First-principles data

- amorphous Si0.89Ca0.11O0.72N0.78: r2SCAN+rVV10 (remark: a learned potential made the glass; this method failed its lab check; its conductivities tend to be low) κAF(100 K) 0.445 W/m·K, κAF(150 K) 0.681 W/m·K, κAF(200 K) 0.856 W/m·K, κAF(250 K) 0.986 W/m·K, κAF(400 K) 1.22 W/m·K, κAF(500 K) 1.30 W/m·K
- amorphous 76Ta2O5·24Bi2O3: r2SCAN+rVV10 (remark: a learned potential made the glass) minimum thermal conductivity at 300 K (Cahill-Pohl model) 0.65 W/m·K, high-temperature k_min from the Cahill model 0.69 W/m·K, longitudinal sound velocity 3.49 km s⁻¹, S-wave velocity 1.96 km s⁻¹